DFT results

| Compound | System | Method | Remark | ¹⁷O quadrupole coupling constant (C_Q) [MHz] |
|---|---|---|---|---|
| InGaZnO4 (amorphous) | O atom (bonded to 1 In and 2 Ga; 2.61 Å from the defect) at interstitial H (charge -1; as a hydroxyl; nearest metals Ga at 2.3 Å, In at 2.4 Å, Ga at 2.4 Å, Ga at 2.6 Å and In at 3.0 Å) | HSE06 on r²SCAN geometries | such values missed their lab check; a learned potential made the glass; metals trap two of the electrons, and in HSE06 such forms are almost never as stable as charge +1; includes a lasting rearrangement of the glass | 4.90 |